Relaxed structures from a DFT study of interstitial F at the Ga core of the 90° Shockley partial in GaAs (F-43m)

They can include metastable forms and reference structures, such as a clean host or a free molecule. Learned potentials proposed many of the starting structures, and made any amorphous part.

The defect in the dipole's cell (As288FGa288, net moment 1 μB), relaxed in r2SCAN:
577
Lattice="19.6274 -19.6999 0.0151 21.968 19.6999 -0.0305 0 0 16.0337" pbc="T T T"
As 20.427 -16.822 0.022
Ga 22.711 -15.988 0.021
As 15.676 -13.53 0.017
As 22.618 -13.533 0.011
Ga 17.995 -12.708 0.016
Ga 24.896 -12.669 0.008
As 10.979 -10.25 0.022
As 17.966 -10.248 0.011
Ga 20.285 -9.432 0.008
As 20.322 -6.974 0.007
Ga 22.639 -6.151 0
Ga 29.507 -6.201 0.009
Ga 8.594 -6.122 0.016
Ga 15.703 -6.142 0.005
As 8.504 -3.66 0.013
As 15.837 -3.685 0.002
As 22.764 -3.692 -0.003
As 29.563 -3.746 -0.004
Ga 3.806 -2.873 0.022
Ga 18.197 -2.867 0.004
As 18.553 -0.424 0.012
Ga 1.109 0.421 0.048
Ga 7.917 0.457 0.03
As 35.445 2.825 0.012
As 21.152 2.875 -0.003
As 14.377 3.007 0.006
Ga 23.484 3.709 -0.01
Ga 37.753 3.71 -0.001
Ga 16.661 3.759 0.006
As 30.604 6.102 0.021
As 16.718 6.192 0.005
As 23.588 6.164 -0.004
Ga 19.012 6.998 -0.002
Ga 25.919 6.975 -0.002
Ga 32.939 6.958 0
As 12.137 9.416 -0.016
As 19.024 9.443 0.002
As 25.949 9.437 -0.003
Ga 14.434 10.213 0.021
Ga 21.323 10.265 -0.005
Ga 28.274 10.258 0.007
As 21.279 12.717 -0.005
As 28.245 12.725 -0.007
Ga 16.687 13.473 -0.01
Ga 23.582 13.539 -0.008
As 23.472 15.993 -0.013
Ga 18.846 16.801 -0.012
As 3.44 -0.421 0.102
Ga 30.598 3.612 0.063
As 14.403 12.648 0.056
Ga 31.876 -3.016 0.184
Ga 13.904 0.627 0.292
As 32.434 -0.627 0.676
Ga 11.671 0.609 1.372
As 34.705 -0.612 1.761
As 12.251 -3.577 1.871
As 28.776 -0.476 1.917
Ga 24.336 0.425 1.927
As 10.983 2.931 1.923
As 16.976 -16.816 2.025
Ga 19.277 -15.983 2.026
As 19.164 -13.531 2.017
As 26.046 -13.499 1.991
Ga 14.466 -12.746 2.021
Ga 21.467 -12.711 2.014
As 14.463 -10.262 2.015
As 21.435 -10.258 2.008
As 28.306 -10.255 1.989
Ga 30.617 -9.506 1.999
Ga 9.816 -9.39 2.03
Ga 16.797 -9.433 2.018
Ga 23.736 -9.43 2.008
As 30.604 -7.082 2
As 16.839 -6.964 2.023
As 23.766 -6.98 2.003
As 9.827 -6.896 2.017
Ga 19.176 -6.152 2.013
Ga 26.073 -6.177 1.995
Ga 12.18 -6.06 1.953
As 5.028 -3.668 2.03
As 19.308 -3.692 2.018
As 26.165 -3.721 1.987
Ga 35.101 -3.03 2.008
Ga 21.645 -2.857 1.998
Ga 28.469 -2.933 1.994
Ga 14.695 -2.809 1.985
As 21.981 -0.41 1.985
Ga 17.516 0.417 2.036
Ga 39.258 0.429 1.995
As 4.238 2.876 2.002
As 17.729 2.874 2.01
As 24.645 2.872 1.982
Ga 34.151 3.568 2.01
Ga 20.033 3.705 2.005
Ga 27.019 3.664 1.988
Ga 6.487 3.764 1.975
Ga 13.226 3.83 1.981
As 27.093 6.136 1.995
As 34.098 6.073 1.997
As 13.278 6.245 2.006
As 20.134 6.16 2.004
Ga 29.44 6.942 2.032
Ga 8.704 7.018 1.954
Ga 15.584 6.992 2.011
Ga 22.443 6.989 2.002
As 15.583 9.424 2.021
As 22.475 9.446 2.002
As 29.463 9.431 2.01
Ga 17.872 10.249 2.008
Ga 24.79 10.27 2.001
As 17.826 12.694 2.009
As 24.762 12.732 1.999
Ga 20.112 13.525 2
Ga 27.079 13.568 2.003
As 19.997 15.977 1.993
Ga 22.276 16.815 1.988
As 21.948 19.272 1.997
Ga 32.89 -6.303 2.102
Ga 7.347 -2.789 2.059
As 15.226 -0.399 2.071
Ga 4.66 0.431 2.065
As 31.705 2.767 2.117
As 32.851 -3.877 2.21
As 7.053 -0.328 2.171
Ga 31.028 0.383 2.392
As 11.78 -0.368 3.675
Ga 11.191 -2.756 3.925
As 38.054 -0.432 3.93
Ga 27.655 0.394 3.892
Ga 35.668 0.403 3.926
Ga 9.861 3.812 3.943
As 9.85 6.238 3.948
As 20.434 -16.823 4.025
Ga 22.723 -15.992 4.024
As 15.668 -13.544 4.021
As 22.614 -13.542 4.016
Ga 17.989 -12.718 4.018
Ga 24.903 -12.717 4.009
As 10.98 -10.262 4.027
As 17.966 -10.259 4.016
As 24.861 -10.274 4.008
Ga 27.157 -9.478 3.999
Ga 13.303 -9.39 4.011
Ga 20.284 -9.44 4.012
As 20.324 -6.984 4.01
As 27.154 -7.047 4.001
As 13.324 -6.9 3.992
Ga 29.464 -6.336 4.004
Ga 22.637 -6.154 4.005
Ga 15.68 -6.11 4.024
Ga 8.671 -6.004 4.027
As 29.454 -3.923 3.983
As 36.216 -3.759 4.043
As 22.758 -3.7 3.998
As 15.781 -3.643 4.036
As 8.698 -3.492 4.028
Ga 3.777 -2.876 4.019
Ga 25.073 -2.88 3.988
Ga 18.166 -2.847 4.02
As 3.441 -0.42 4.007
As 25.353 -0.427 3.965
Ga 1.116 0.421 4.001
Ga 20.882 0.423 4.021
As 28.154 2.822 4.014
As 14.297 2.872 3.965
As 21.165 2.874 4.003
As 35.406 2.853 4.003
As 7.581 2.999 3.992
Ga 16.592 3.69 4.006
Ga 23.498 3.702 3.993
Ga 37.74 3.696 3.988
As 16.687 6.144 4.013
As 23.602 6.164 3.999
Ga 32.94 6.942 4.01
Ga 12.141 7.022 4.007
Ga 18.987 6.969 4.007
Ga 25.934 6.984 3.998
As 12.13 9.445 4.008
As 19.01 9.421 4.009
As 25.972 9.455 4
Ga 14.44 10.198 4.034
Ga 21.309 10.253 4.006
Ga 28.303 10.297 4.008
As 21.267 12.708 4.004
As 28.306 12.784 3.999
Ga 16.679 13.493 4.021
Ga 23.568 13.532 3.999
As 23.451 15.987 3.992
Ga 18.834 16.817 3.99
As 18.533 -0.405 4.078
Ga 14.079 0.399 4.064
Ga 30.573 3.611 4.114
As 30.596 6.099 4.062
As 14.417 12.622 4.07
Ga 31.668 -3.049 4.208
Ga 8.086 0.611 4.271
As 31.145 -0.643 4.681
Ga 10.314 0.601 5.348
As 28.859 -0.636 5.746
Ga 39.211 0.414 5.95
As 10.949 2.924 5.916
As 16.945 -16.826 6.026
Ga 19.254 -15.997 6.023
As 19.151 -13.541 6.024
As 26.041 -13.502 6.024
Ga 14.502 -12.706 6.027
Ga 21.456 -12.722 6.019
As 21.424 -10.267 6.018
As 28.306 -10.263 6.002
As 14.481 -10.236 6.012
Ga 30.608 -9.484 6.027
Ga 9.818 -9.398 6.032
Ga 16.812 -9.425 6.019
Ga 23.725 -9.443 6.009
As 30.596 -7.06 6.032
As 16.853 -6.965 6.013
As 23.748 -6.996 6.011
As 9.827 -6.903 6.028
Ga 19.186 -6.153 6.014
Ga 26.054 -6.21 6.008
Ga 12.173 -6.054 6.015
As 26.118 -3.764 6.001
As 4.994 -3.703 6.012
As 19.319 -3.698 6.009
As 12.229 -3.564 6.017
Ga 28.417 -3.038 5.97
Ga 21.655 -2.864 6.006
Ga 35.051 -2.92 6.031
Ga 7.297 -2.812 6.005
As 34.741 -0.463 5.978
As 21.998 -0.419 6.011
Ga 4.463 0.419 6.041
Ga 24.315 0.434 5.989
As 4.229 2.88 6.015
As 17.707 2.868 6.014
As 24.63 2.879 6.003
Ga 13.241 3.719 5.977
Ga 20.025 3.691 6.004
Ga 26.988 3.692 5.995
Ga 34.228 3.681 6.046
Ga 6.49 3.762 6.014
As 34.15 6.149 6.015
As 13.262 6.165 5.994
As 20.128 6.15 6.009
As 27.083 6.155 6.009
Ga 8.707 7.003 5.967
Ga 15.56 6.966 6.018
Ga 22.441 6.976 6.003
Ga 29.427 6.967 6.044
As 15.573 9.405 6.037
As 22.47 9.434 6.006
As 29.458 9.447 6.02
Ga 17.865 10.233 6.013
Ga 24.785 10.253 6.003
As 17.826 12.679 6.017
As 24.748 12.713 5.999
Ga 20.105 13.532 6.005
Ga 27.063 13.541 5.996
As 19.99 15.987 5.999
Ga 22.27 16.823 5.992
As 21.94 19.281 5.955
Ga 32.891 -6.287 6.08
As 32.846 -3.862 6.148
Ga 14.645 -2.781 6.062
As 6.745 -0.399 6.056
Ga 17.345 0.423 6.076
As 31.896 2.83 6.123
As 14.952 -0.333 6.209
Ga 32.462 0.431 6.408
As 10.2 -0.38 7.673
Ga 10.809 -2.774 7.921
As 25.506 -0.426 7.931
Ga 27.903 0.406 7.88
Ga 9.876 3.779 7.927
As 20.414 -16.826 8.028
Ga 22.699 -15.991 8.019
As 15.673 -13.536 8.034
As 22.61 -13.538 8.022
Ga 17.991 -12.712 8.032
Ga 24.89 -12.678 8.009
As 10.98 -10.254 8.041
As 17.964 -10.251 8.028
As 24.866 -10.241 8.015
Ga 27.173 -9.457 8.009
Ga 13.312 -9.418 8.021
Ga 20.282 -9.434 8.024
As 20.32 -6.976 8.024
As 27.182 -7.015 8.015
As 13.354 -6.942 7.996
Ga 22.637 -6.153 8.018
Ga 29.481 -6.229 8.03
Ga 8.591 -6.123 8.03
Ga 15.704 -6.142 8.02
As 29.515 -3.79 8.012
As 36.2 -3.764 8.024
As 8.498 -3.664 8.023
As 15.837 -3.686 8.013
As 22.762 -3.693 8.015
Ga 3.791 -2.882 8.024
Ga 18.199 -2.867 8.018
Ga 25.083 -2.867 8.004
As 3.381 -0.434 8.038
As 18.562 -0.425 8.01
As 38.191 -0.433 7.989
Ga 1.058 0.414 8.018
Ga 7.902 0.424 8.02
Ga 20.878 0.424 7.996
Ga 35.864 0.355 7.997
As 28.193 2.848 7.974
As 35.433 2.815 8.03
As 7.629 2.894 7.997
As 21.154 2.873 8.011
As 14.372 3 8.011
Ga 23.486 3.706 8.006
Ga 37.737 3.701 8.016
Ga 16.655 3.756 8.017
As 30.604 6.101 8.043
As 9.844 6.207 7.966
As 16.714 6.189 8.023
As 23.589 6.161 8.012
Ga 12.144 6.984 7.994
Ga 19.008 6.996 8.014
Ga 25.92 6.971 8.015
Ga 32.941 6.951 8.024
As 12.134 9.412 8.002
As 19.02 9.441 8.018
As 25.949 9.433 8.013
Ga 14.428 10.217 8.039
Ga 21.318 10.263 8.01
Ga 28.274 10.255 8.024
As 21.272 12.716 8.008
As 28.243 12.72 8.009
Ga 16.672 13.495 8.013
Ga 23.573 13.535 8.003
As 23.458 15.989 7.996
Ga 18.827 16.808 8.004
Ga 30.596 3.612 8.089
As 14.395 12.652 8.077
Ga 31.8 -3.012 8.177
Ga 13.914 0.617 8.294
As 32.284 -0.661 8.578
Ga 11.673 0.613 9.343
As 12.244 -3.563 9.871
As 34.676 -0.524 9.927
Ga 24.337 0.423 9.945
As 10.996 2.926 9.902
As 16.97 -16.823 10.039
Ga 19.267 -15.988 10.036
As 19.162 -13.535 10.033
As 26.034 -13.495 10
Ga 14.466 -12.749 10.04
Ga 21.464 -12.714 10.026
As 14.464 -10.263 10.031
As 21.432 -10.26 10.026
As 28.308 -10.271 10.01
Ga 30.616 -9.505 10.017
Ga 9.817 -9.392 10.047
Ga 16.797 -9.434 10.035
Ga 23.733 -9.433 10.023
As 30.606 -7.081 10.018
As 16.839 -6.964 10.039
As 23.761 -6.983 10.022
As 9.827 -6.896 10.031
Ga 19.176 -6.152 10.03
Ga 26.067 -6.181 10.016
Ga 12.177 -6.051 9.965
As 4.999 -3.693 10.043
As 19.308 -3.691 10.035
As 26.156 -3.726 10.011
Ga 21.646 -2.856 10.017
Ga 28.459 -2.938 10.014
Ga 35.099 -2.923 10.04
Ga 14.698 -2.811 9.998
As 28.753 -0.481 9.961
As 21.98 -0.409 10.001
Ga 4.515 0.417 10.015
Ga 17.547 0.421 10.038
Ga 39.268 0.42 10.005
As 4.213 2.875 10.008
As 17.733 2.876 10.021
As 24.646 2.87 10
Ga 34.166 3.552 10.042
Ga 20.036 3.705 10.019
Ga 27.021 3.662 10.006
Ga 6.46 3.773 9.953
Ga 13.239 3.825 9.991
As 27.094 6.135 10.013
As 34.101 6.063 10.02
As 13.276 6.24 10.02
As 20.135 6.158 10.017
Ga 8.705 6.997 9.971
Ga 15.582 6.993 10.027
Ga 22.443 6.986 10.016
As 15.58 9.426 10.038
As 22.471 9.443 10.016
As 29.464 9.429 10.029
Ga 17.869 10.251 10.023
Ga 24.785 10.263 10.016
As 17.823 12.697 10.021
As 24.749 12.722 10.012
Ga 20.109 13.527 10.013
Ga 27.064 13.549 10.016
As 19.994 15.977 10.003
Ga 22.271 16.814 9.999
As 21.956 19.271 10.001
Ga 32.885 -6.264 10.117
Ga 7.319 -2.843 10.066
As 6.86 -0.398 10.054
As 15.269 -0.405 10.054
As 31.715 2.748 10.131
Ga 29.442 6.938 10.053
As 32.854 -3.837 10.2
Ga 31.026 0.36 10.375
As 11.908 -0.395 11.681
Ga 11.212 -2.762 11.944
Ga 27.639 0.398 11.921
Ga 35.819 0.402 11.906
Ga 9.886 3.737 11.923
As 20.424 -16.826 12.041
Ga 22.709 -15.991 12.037
As 15.679 -13.538 12.039
As 22.609 -13.542 12.032
Ga 17.996 -12.714 12.036
Ga 24.896 -12.714 12.022
As 10.981 -10.263 12.044
As 17.97 -10.256 12.034
As 24.861 -10.272 12.024
Ga 27.16 -9.481 12.014
Ga 13.303 -9.39 12.025
Ga 20.286 -9.438 12.03
As 20.324 -6.982 12.029
As 27.157 -7.049 12.018
As 13.323 -6.898 12.003
Ga 29.466 -6.33 12.018
Ga 22.637 -6.153 12.024
Ga 15.68 -6.109 12.041
Ga 8.669 -6.004 12.039
As 29.464 -3.918 12.001
As 36.231 -3.755 12.038
As 22.757 -3.699 12.02
As 8.702 -3.484 12.035
Ga 3.769 -2.885 12.037
Ga 25.072 -2.879 12.012
Ga 18.168 -2.845 12.035
As 3.424 -0.426 12.033
As 25.341 -0.426 11.992
As 38.173 -0.429 12.002
Ga 1.106 0.418 12.021
Ga 20.883 0.424 12.038
As 28.155 2.822 12.034
As 35.434 2.847 12.035
As 14.313 2.875 11.98
As 21.165 2.875 12.019
As 7.548 3.058 12.005
Ga 16.606 3.697 12.021
Ga 23.498 3.703 12.008
Ga 37.75 3.703 12.01
As 16.693 6.148 12.027
As 9.842 6.183 11.967
As 23.602 6.165 12.014
Ga 32.942 6.94 12.026
Ga 12.131 7.007 12.019
Ga 18.992 6.971 12.021
Ga 25.933 6.985 12.013
As 12.124 9.434 12.023
As 19.012 9.421 12.021
As 25.971 9.456 12.015
Ga 14.434 10.203 12.047
Ga 21.31 10.253 12.021
Ga 28.302 10.296 12.024
As 21.266 12.706 12.017
As 28.303 12.783 12.014
Ga 16.682 13.5 12.032
Ga 23.566 13.528 12.014
As 23.445 15.982 12.007
Ga 18.855 16.817 12.012
As 15.784 -3.641 12.051
As 18.535 -0.402 12.095
Ga 14.186 0.398 12.058
Ga 7.47 0.661 12.132
Ga 30.584 3.592 12.126
As 30.601 6.086 12.081
As 14.415 12.633 12.078
Ga 31.681 -3.041 12.211
F 9.271 0.293 12.505
As 31.177 -0.637 12.721
Ga 10.856 0.59 13.617
As 28.876 -0.621 13.761
As 34.826 -0.465 13.943
Ga 19.265 -15.992 14.049
As 19.159 -13.536 14.044
As 26.035 -13.484 14.045
Ga 14.506 -12.702 14.04
Ga 21.462 -12.718 14.04
As 21.429 -10.263 14.037
As 28.311 -10.268 14.015
As 14.483 -10.233 14.027
Ga 30.611 -9.48 14.042
Ga 9.816 -9.396 14.046
Ga 16.813 -9.423 14.035
Ga 23.729 -9.439 14.027
As 30.605 -7.053 14.045
As 16.852 -6.963 14.03
As 23.755 -6.991 14.029
As 9.825 -6.9 14.043
Ga 19.186 -6.151 14.032
Ga 26.061 -6.202 14.023
Ga 12.176 -6.065 14.031
As 26.134 -3.756 14.02
As 4.994 -3.703 14.031
As 19.317 -3.696 14.027
As 12.241 -3.574 14.034
Ga 28.435 -3.021 13.985
Ga 21.652 -2.863 14.025
Ga 35.086 -2.929 14.029
Ga 7.307 -2.838 14.014
As 21.987 -0.416 14.035
Ga 24.302 0.438 14.011
Ga 39.302 0.424 13.992
As 4.215 2.881 14.034
As 17.711 2.872 14.033
As 24.627 2.882 14.021
As 10.978 2.986 13.957
Ga 13.286 3.747 13.998
Ga 20.029 3.694 14.022
Ga 26.986 3.697 14.009
As 13.273 6.184 14.009
As 20.13 6.153 14.025
As 27.082 6.159 14.025
As 34.154 6.154 14.033
Ga 8.71 6.994 13.982
Ga 15.572 6.977 14.032
Ga 22.442 6.978 14.019
As 15.578 9.413 14.048
As 22.471 9.436 14.022
As 29.458 9.446 14.035
Ga 17.872 10.233 14.027
Ga 24.786 10.254 14.02
As 17.836 12.676 14.024
As 24.748 12.714 14.016
Ga 20.116 13.528 14.024
Ga 27.062 13.54 14.013
As 20.008 15.981 14.018
Ga 22.286 16.821 14.018
As 22.008 19.283 14.016
As 16.962 -16.823 14.051
Ga 32.901 -6.279 14.095
Ga 14.657 -2.778 14.08
As 6.705 -0.418 14.141
Ga 4.416 0.416 14.091
Ga 17.359 0.427 14.103
As 31.919 2.815 14.148
Ga 34.246 3.689 14.054
Ga 6.465 3.785 14.055
Ga 29.427 6.966 14.056
As 32.871 -3.847 14.156
As 14.969 -0.329 14.237
Ga 32.581 0.428 14.416
As 10.214 -0.418 15.753
As 25.502 -0.422 15.945
Ga 27.896 0.413 15.884
Ga 35.927 0.383 15.922
As 24.876 -10.23 16.034
Ga 13.313 -9.419 16.036
Ga 27.183 -9.44 16.019
As 27.202 -6.994 16.027
As 13.355 -6.946 16.015
As 36.224 -3.789 16.022
Ga 25.085 -2.864 16.017
Ga 10.834 -2.822 15.951
As 38.23 -0.434 16.004
Ga 20.869 0.427 16.022
As 7.634 2.915 16.015
As 28.191 2.853 15.987
Ga 9.883 3.793 15.99
As 9.849 6.218 15.987
Ga 12.15 6.99 16.015
